Simulation summary

compound, case, theory, remark, average nearest-neighbor distance at the 8-coordinate dopant site [Å], atomic volume change ΔΩ/Ω0 [%]
super-Cmcm InSb, "W(In) center (site 1 of 2), 1 in 12", PBEsol, "doubtful: the cells may differ in a second way, such as a distortion that only some of them made, so their differences needn't come from the stated change", 2.907, -2.748